Simulation summary

Within DFT-HSE06, the (010) surface of Ti2WCo3Ge3 (Amm2) (5.2 Å film) is found to have a DOS within ~0.2 eV of E_F of 0.209 states/eV per atom, a spin polarisation in the vicinity of the Fermi level of 89.01 % and a largest atomic spin magnetic moment of 1.856 μ_B.

the (010) Ba2PtSi surface (Amm2) (5.0-Å-thick slab) was studied in DFT-r2SCAN, where its workfunction equals 1.91 eV.

Within DFT-HSE06, the (001) HfNb2Ge surface (Cmcm) (8.1-Å-thick slab) is found to have a calculated electronic band gap of 0.00 eV.

the (11-20) TiMoC surface (R3m) (4.5-Å-thick slab) was studied in DFT-r2SCAN, where its surface energy per unit area equals 3.18 J m⁻².